Calculated properties

At the DD-PBE0 on HSE06 geometries level, the Ge<sub>Al</sub>–Ge<sub>Al</sub> center in alpha-Al<sub>2</sub>O<sub>3</sub> [R-3c, No. 167] (charge +1, spin 1/2, about C3 symmetry, nucleus: O with 4 Al at 1.85 to 1.97 Å, 4.19 Å from the atom with the most spin, mean of 3 alike) (remark: this charge is never the stable one) shows an isotropic ¹⁷O hyperfine coupling a of -3.94 MHz, an axial ¹⁷O hyperfine coupling b (A∥ = a + 2b) of -0.58 MHz, a quadrupole coupling eQVzz/h of ¹⁷O of 2.24 MHz and a net spin on the atom (in its Voronoi cell) of 0.003 electrons.
According to HSE06-D3(BJ)//r2SCAN+rVV10 with a ωB97M-V cluster correction, the reaction O-Al(iBu)2* + H2O → O-Al(iBu)(OH)* + isobutane (co-reactant's ligand exchange; following O-H* + Al(iBu)3 → O-Al(iBu)2* + isobutane; the grafted Al is bonded to one O and one OH of the surface) on hydroxylated α-cristobalite SiO<sub>2</sub>(101) (single silanols, 4.9 OH/nm²) (1.63 nm² cell) (remark: not checked against measurements) has a reaction energy (from the separated reactants to the separated products) of -1.00 eV, a reaction energy (from the separated reactants to the adsorbed products, before desorption) of -1.38 eV and a desorption energy of the gaseous product of 0.39 eV.
At the RPBE level, diffusion of P along the Rh(111)–α-Al<sub>2</sub>O<sub>3</sub>(0001) coincidence boundary, Al<sub>2</sub>O<sub>3</sub> being Al-terminated (matched at 3:1 surface cells, rotated by 30°, Al2O3 strained by -2.2% and -2.2%) (remark: the same calculation in r2SCAN missed its lab check; an idealized interface; the cell's two interfaces act on each other across the thin layer) shows a segregation energy from its most stable site in bulk Rh (negative if bound) of -0.90 eV.
According to transition-state theory on r2SCAN+rVV10, the reaction Si-O + HCl → Si-Cl + H-O of one molecule with one Si-O bond in amorphous SiO_x (x = 1.75) in a supercell of composition Si<sub>40</sub>O<sub>70</sub> (at one 1.65 Å bond picked for a low transition state, with the attacked Si bonded to 3 O and 1 Si, and the leaving O to 2 Si at an angle of 146° to the bond) (remark: not checked against measurements; the glass is a bond-switching model; rough, as the saddle's unstable mode wasn't resolved; no tunnelling or back reaction) has a log10 of the prefactor in s⁻¹ (including the zero-point term, 900 °C) of 11.6.